Computed values

Formula; Symmetry; Functional; Theoretical band gap [eV]
Ag1 F6 Li1; P-31c; hybrid DFT (HSE06); 3.56